DFT results

EAM (force field) run on Fe₈Co₄Ni₃Pd (space group Pmm2, No. 25) (remark: doubtful: the cell and its end members may not have kept one structure) finished: mixing enthalpy with respect to Pmma Fe₂CoNi and Pmma Fe₂CoPd = 10.96 meV per atom